First-principles data

Within rev-vdW-DF2, cyclo[CCH2CHCHCCH2CHCH] adsorbed on Rh(100) is found to have a smallest bond length between C of the adsorbate and Rh of the surface of 2.01 Å and a longest carbon-carbon bond length in the adsorbate of 1.53 Å.